Calculated properties

Crystal  Symmetry  Case  Functional  Remark  Defect formation energy at the valence band maximum (q = +2) [eV]  Defect formation energy at the valence band maximum (q = +1) [eV]  Defect formation energy at the valence band maximum (q = 0) [eV]  Defect formation energy at the valence band maximum (q = -1) [eV]  ΔHf (EF = E_VBM + Eg/2) [eV]
luzonite Ga3AlAs4  P-43m  Ba on Al's site, an ordered alloy, in the growth that favours it most, with chemical potentials relative to the elements of -2.64 eV for Ba and -1.1 eV for Al  r2SCAN with HSE06 band edges  not converged with the cell's size; not checked against measurements  3.63  3.31  3.62  4.38  3.54
alpha-TeO2  P41212  interstitial Au, in the growth that favours it most, with chemical potentials relative to the elements of 0 eV for Au  r2SCAN with HSE06 band edges  a lower state may be missing; not checked against measurements  -0.28  0.87  3.87  5.88  2.96